First-principles data

Q: What does r2SCAN give for Mn₂Pt₅Zn (P4/mmm)?
A: The calculated density is 16.20 g/cm3, the formation energy ΔEcp relative to the most competing phases is 21 meV/atom, the cohesion energy is 5.13 eV/atom and the DOS at the Fermi level is 0.44 per eV per atom.

Task: estimate the r2SCAN result for Sr₂Zn₃In (Cm).
Answer: calculated density 5.33 g/cm3, formation energy ΔEcp relative to the most competing phases 16 meV/atom, cohesion energy 2.07 eV/atom and DOS at the Fermi level 0.45 per eV per atom

Q: What does r2SCAN give for YbBr2 (Pnnm)?
A: The calculated density is 5.61 g/cm3, the formation energy ΔEcp relative to the most competing phases is 16 meV/atom and the cohesion energy is 3.74 eV/atom.

Task: estimate the r2SCAN result for ZnInAsSe (R3m).
Answer: calculated density 5.37 g/cm3, formation energy ΔEcp relative to the most competing phases 48 meV/atom and cohesion energy 2.89 eV/atom

Q: What does r2SCAN give for ordered Sc₂Se₀.₅S₂.₅ (C2/m)?
A: The calculated density is 3.14 g/cm3, the formation energy ΔEcp relative to the most competing phases is 95 meV/atom and the cohesion energy is 5.41 eV/atom.

Task: estimate the r2SCAN+rVV10 result for ordered MgTe₀.₇₅Se₀.₂₅ (P-43m).
Answer: calculated density 3.70 g/cm3, formation energy ΔEcp relative to the most competing phases 20 meV/atom and cohesion energy 3.30 eV/atom

Task: estimate the r2SCAN result for Sc₈InSe₄ (I4/m).
Answer: calculated density 4.46 g/cm3, formation energy ΔEcp relative to the most competing phases 155 meV/atom, cohesion energy 4.53 eV/atom and DOS at the Fermi level 0.54 per eV per atom

Q: What does r2SCAN give for CaPtZn2 (Cmcm)?
A: The calculated density is 8.07 g/cm3, the formation energy ΔEcp relative to the most competing phases is 26 meV/atom, the cohesion energy is 3.33 eV/atom and the DOS at the Fermi level is 0.49 per eV per atom.

Q: What does PBEsol give for orthorhombic Ti₃Sn?
A: The calculated density is 6.28 g/cm3, the formation energy ΔEcp relative to the most competing phases is -37 meV/atom and the DOS at the Fermi level is 0.88 per eV per atom.
Experiment gives Ti3Sn (P63/mmc) a density of 6 g/cm³.

Q: What does r2SCAN give for PdSnSe (P2₁3)?
A: The calculated density is 7.95 g/cm3, the formation energy ΔEcp relative to the most competing phases is 10 meV/atom, the cohesion energy is 3.79 eV/atom and the DOS at the Fermi level is 0.12 per eV per atom.

Task: estimate the r2SCAN result for MoPd₇ (C2/m).
Answer: calculated density 11.76 g/cm3, formation energy ΔEcp relative to the most competing phases 15 meV/atom, cohesion energy 4.37 eV/atom and DOS at the Fermi level 0.88 per eV per atom

Q: What does r2SCAN give for BaZrN2 (P4/nmm)?
A: The calculated density is 5.79 g/cm3 and the formation energy ΔEcp relative to the most competing phases is -139 meV/atom.

Task: estimate the r2SCAN+rVV10 result for calcium metavanadate (C2/m).
Answer: calculated density 3.27 g/cm3, formation energy ΔEcp relative to the most competing phases 8 meV/atom and cohesion energy 6.08 eV/atom

Q: What does r2SCAN+rVV10 give for TaNb₄Sb₄ (I4/m)?
A: The calculated density is 9.09 g/cm3, the formation energy ΔEcp relative to the most competing phases is -20 meV/atom, the cohesion energy is 5.55 eV/atom and the DOS at the Fermi level is 0.42 per eV per atom.

Task: estimate the r2SCAN result for LuHfN2 (R-3m).
Answer: calculated density 12.90 g/cm3, formation energy ΔEcp relative to the most competing phases -9 meV/atom, cohesion energy 7.09 eV/atom and DOS at the Fermi level 0.21 per eV per atom

Q: What does r2SCAN+rVV10 give for In₃S₂ (R-3m)?
A: The calculated density is 5.58 g/cm3, the formation energy ΔEcp relative to the most competing phases is 64 meV/atom, the cohesion energy is 3.32 eV/atom and the DOS at the Fermi level is 0.16 per eV per atom.